Simulation summary

| Crystal | Space group | Case | observed | Functional | Remark | Result |
|---|---|---|---|---|---|---|
| HfLiNO | P-6m2 | - | - | r2SCAN meta-GGA | doubtful: two programs disagree under PBEsol | mean lattice thermal conductivity at 300 K 41.12 W/(m K); lattice thermal conductivity across the c axis at 300 K 31.95 W/(m K); mean lattice thermal conductivity at 300 K with a single isotope of each element 41.60 W/(m K) |
| InMnAgTe3 | P1 | +3% biaxial strain in the (100) plane | - | DFT (PBEsol) | - | highest zone-centre vibration of the computed cell 195.8 cm⁻¹; largest spin moment on one atom 4.173 μB; energy relative to the unstrained cell 8.515 meV/atom; mean in-plane stress, positive in tension 1.441 GPa |
| FeMnLaSi2 | I-4m2 | - | - | DFT (PBEsol) | - | energy of formation -0.60 eV/atom |
| InCd2LiTeSe3 | Cm | - | - | HSE06 hybrid DFT | - | mean distance from Te to its 4 nearest neighbours 2.788 Å; mean distance from Se to its 4 nearest neighbours 2.631 Å |
| NiHfTi | Fmmm | - | - | optPBE-vdW | doubtful: it includes the strain energy of another functional's geometry | energy of formation -0.28 eV/atom |
| AlGaO3 | P21/m | - | - | HSE06+BSE | - | refractive index at 589 nm with excitons 1.858 |
| cubic ZnTe | - | +2.25% shear strain between [110] and [001] | unstrained ZnTe (cubic, F-43m): band gap = 2.26 eV (300 K) | DFT (PBEsol) | - | calculated band gap 1.16 eV |
| MgCd3S2TeSe | Cm | - | - | r²SCAN+D4 | - | mean electron mass 0.16 m_e |
| KCsLi2S2 | P4mm | - | - | mBEEF | - | hole mass (harmonic mean over directions) 1.259 m_e |
| CsCl-type LuPd | Pm-3m | - | - | BLYP | - | density of states within about 0.2 eV of the Fermi level 0.587 states/eV per atom; mean Fermi velocity 7.545 10⁵ m/s |
| NbTeSe4 | C2/c | - | - | r²SCAN+D3(BJ) | doubtful: the cell and its end members may not have kept one structure | energy of mixing from TeSe2 and NbSe2 in the C2/m structure 64.96 meV/atom |
| Cd5MgTe6 | C222 | - | - | HSE06 hybrid DFT | - | volume 35.1 Å³/atom |
| Li4OCl2 | I4/mmm | - | - | RPA@r²SCAN | - | energy of formation -2.06 eV/atom |
| FeK2GeTe4 | I-42m | +1% uniaxial strain along [001], other dimensions held | - | r2SCAN meta-GGA | - | net moment 0.50 μB/atom |
| AgCu3Cl4 | I-42m | -0.8% biaxial strain in the (001) plane | - | DFT-LDA | without LO-TO splitting | top optical phonon 266 cm-1 |
| MoW3S2Se6 | P3m1 | - | - | rVV10 | - | lowest optical phonon at the zone centre (negative if imaginary) 15.47 cm⁻¹ |
| KAlPH | P63mc | - | - | optPBE-vdW | - | hole mass (harmonic mean over directions) 0.514 m_e |
| Al2Ga3P2N3 | R3m | - | - | DFT-LDA | doubtful: it includes the strain energy of another functional's geometry | energy of formation -0.60 eV/atom |
| IrAgNiCo | Pmm2 | on the lattice of CoNiAgCu | - | DFT (PBEsol) | - | net moment 0.61 μB/atom |
| NbHf3CN3 | Pmmm | - | - | r²SCAN+SOC | - | density of states within about 0.2 eV of the Fermi level 0.295 states/eV per atom |
| MgNi2CoC | P4/mmm | - | - | PBEsol+DMFT | - | calculated band gap 0.00 eV |
| WPtCaO6 | P312 | - | - | DFT-LDA | - | bulk modulus 118 GPa |
| BiAlCu | P63mc | - | - | DFT (PBEsol) | - | elastic constant C33 91.06 GPa; elastic constant C44 13.92 GPa; Poisson's ratio (Hill average) 0.372; longitudinal speed of sound in a polycrystal 3.405 km/s; transverse speed of sound in a polycrystal 1.539 km/s; elastic Debye temperature 187.2 K |
| L12 PtFe3 | Pm-3m | +1.5% biaxial strain in the (111) plane | - | MACE-MPA-0 (machine-learned potential) | - | energy relative to the unstrained cell 5.486 meV/atom; mean in-plane stress, positive in tension 4.365 GPa |